First-principles data

restructured, hydroxylated tetragonal-phase SrTiO3(001) slab, SrO-terminated, with OH bridging pairs of Sr and lattice OH, 5.0 OH per square nanometre swapped for Br, lateral cell area of 1.21 nm²; r²SCAN+rVV10 (remark: a rebuilt layer, which a real surface needn't reach); mean q_Bader(Sr) before modification, lifted surface Sr bonded to 4 added Br atoms 1.63 e; Bader charge after modification (mean), lifted surface Sr bonded to 4 added Br 1.63 e; average pre-modification Sr–O bond distance over the unbroken backbonds of lifted surface Sr coordinated to 4 added Br 2.550 Å; mean bond length after surface treatment for the retained back bonds to oxygen of a lifted surface strontium atom binding 4 added Br 2.587 Å